crystal & space group & system & functional & remark & result \\
\hline
GaN (gallium nitride) & - & S–vacancy complex (S_N–V_N), charge 0, Cs symmetry, local vibrational mode: the 3rd highest of 3, in a phonon gap & PBEsol at r²SCAN's lattice & its lab check passed, but had no case like this; the structure may be metastable in r2SCAN & harmonic vibrational frequency 344 cm-1 \\
hydroxylated monoclinic HfO2(-111), with 2.3 terminal OH and 2.3 bridging OH per nm² & - & band of the O-H stretch of hydrogen-bonded OH bonded to two Hf (the lower in wavenumber of 2 such; one mode per cell) at the reacting site after the step O-H* + MoOCl4 → O-MoOCl3* + HCl, 1.3 nm² cell & r²SCAN+rVV10 & such values missed their lab check in r2SCAN+rVV10; other bonds also changed, which the equation doesn't show; the product may have lower forms & harmonic frequency 3398 cm-1; ν̃_harm with H replaced by ²H 2476 cm-1 \\
SiO2 (amorphous, surface OH: 4.1 nm⁻²) & - & band of the antisymmetric Hf-Cl stretch of Cl bonded to Hf (one mode per cell) at the reacting site after the step O-H* + HfCl4 → O-HfCl3* + HCl, 1.5 nm² cell & rev-vdW-DF2 & such values missed their lab check in r2SCAN+rVV10; one small patch, and a learned potential made the glass; the product may have lower forms; less sure, as it couples to atoms that were held & harmonic frequency 321 cm-1 \\
β-phase Si3N4 (0001) surface with areal densities of 6.0 NH2/nm² and 6.0 NH/nm² & - & band of the symmetric N-H stretch of weakly hydrogen-bonded NH2 bonded to Si (3 modes per cell) at the reacting site before the step N-H* + Ru(EtCp)(dmpd) → N-Ru(EtCp)* + Hdmpd (dmpd = 2,4-dimethylpentadienyl), 1.5 nm² cell & PBEsol & such values missed their lab check in r2SCAN+rVV10 & intensity-weighted mean harmonic frequency 3366 cm-1 \\
Si(100)-(2×1):H with one H bonded to each Si of every dimer & - & band of the antisymmetric C-H stretch of CH3 bonded to N (the lower in wavenumber of 2 such; 2 modes per cell) at the reacting site after the step Si-H* + Mo(NtBu)2(NMe2)2 → Si-Mo(NtBu)2(NMe2)* + HNMe2, 1.2 nm² cell & rev-vdW-DF2 & the product may have lower forms & intensity-weighted mean harmonic frequency 2929 cm-1 \\
InGaZnO4 (amorphous, surface OH: 6.9 nm⁻²) & - & band of the Ga-O stretch of O bonded to Ga and Si (one mode per cell) at the reacting site after the step O-SiH2(NEt2)* + H2O → O-SiH2(OH)* + HNEt2 (earlier: SiH2(NEt2)2 binds at O-H and loses NEt2 as HNEt2), 1.2 nm² cell & rev-vdW-DF2 & such values missed their lab check in r2SCAN+rVV10; one small patch, and a learned potential made the glass; the product may have lower forms & harmonic frequency 518 cm-1 \\
chlorinated α-Al2O3(0001), with 5.1 terminal Cl and 5.1 bridging OH per nm² & - & band of the bend of OH bonded to three Al (mixed with the antisymmetric Al-O stretch of OH bonded to three Al; the lower in wavenumber of 2 such; 7 modes per cell), 1.4 nm² cell & PBEsol & such values missed their lab check in r2SCAN+rVV10; less sure, as it couples to atoms that were held & intensity-weighted mean harmonic frequency 671 cm-1 \\
bare Ir(111) & - & band of the rock of CH3 bonded to Al (mixed with the Al-C stretch of CH3 bonded to Al; 2 modes per cell) at the reacting site before the step Cl* + AlMe2* → AlMe2Cl (earlier: AlMe2Cl monomer dissociates at its bond to Cl), 1.0 nm² cell & r²SCAN+rVV10 & such values missed their lab check in r2SCAN+rVV10 & intensity-weighted mean harmonic frequency 657 cm-1; ν̃_harm with H replaced by ²H 504 cm-1 \\
wurtzite beryllium oxide & P6_3mc & F–H complex (F_O–H_i), charge -2, Cs symmetry, local vibrational mode: the 3rd highest of 3 & PBEsol at r²SCAN's lattice & - & harmonic frequency calculated in the 104-atom host supercell with one k-point 1593 cm-1 \\
bare Mo(110) surface & - & band of the rock of CH3 bonded to Mo and Si (mixed with the rock of CH3 bonded to Si; the highest in wavenumber of 3 such; one mode per cell) at the reacting site after the step SiHMe3 → SiMe3* + H*, 1.1 nm² cell & PBEsol & such values missed their lab check in r2SCAN+rVV10; the product may have lower forms & harmonic frequency 826 cm-1 \\
Ge (germanium) & - & In–N complex (In_Ge–N_Ge), at the measured lattice, charge 0, C3v symmetry, local vibrational mode: the highest of 2, 2-fold degenerate & r2SCAN & - & harmonic vibrational frequency 431 cm-1; harmonic frequency calculated in the 64-atom host supercell with one k-point 432 cm-1; harmonic vibrational frequency with the defect's ¹⁴N replaced by ¹⁵N 417 cm-1 \\
bare Rh(111) & - & band of the C-H stretch of CH bonded to two C and Rh (the higher in wavenumber of 2 such; 4 modes per cell) at the reacting site after the step RuCp2 → Ru(C5H5)* + C5H5*, 1.0 nm² cell & PBEsol & such values missed their lab check in r2SCAN+rVV10; the product may have lower forms & intensity-weighted mean harmonic frequency 3090 cm-1 \\
4H-SiC(0001) surface with each topmost Si atom terminated by one OH group & - & gain peak (mostly the rock of CH3 bonded to N) in the infrared difference spectrum (after less before, reacting groups only, field normal to the surface, 20 cm-1 line width) of the step O-H* + Hf(NMe2)4 → O-Hf(NMe2)3* + HNMe2, 1.0 nm² cell & r²SCAN+rVV10 & an idealized termination; the product may have lower forms & harmonic frequency 1266 cm-1 \\
bare W(110) & - & band of the antisymmetric W-O stretch of O bonded to Mo and two W (one mode per cell) at the reacting site after the step MoO2Cl2 → MoO2Cl* + Cl*, 1.1 nm² cell & rev-vdW-DF2 & such values missed their lab check in r2SCAN+rVV10; the product may have lower forms & harmonic frequency 311 cm-1 \\
Ru(0001), with a quarter layer of O in hcp hollows (2×2) & - & band of the umbrella of CH3 bonded to C (one mode per cell) at the reacting site after the step Pt(MeCp)Me3 → Pt(MeCp)Me2* + Me*, 1.0 nm² cell & rev-vdW-DF2 & such values missed their lab check in r2SCAN+rVV10; the product may have lower forms & harmonic frequency 1360 cm-1 \\